Si(111) with one H on each top Si atom, etch step (*Si)GeF3 + HF(g) + H2O(g) → *SiH + GeF4(g) + H2O(g) (HF breaking the last Ge-Si back bond, with H2O as the proton's relay), cell area 1.15 nm² / r2SCAN+rVV10 / length of the new Si-H bond in the product 1.50 Å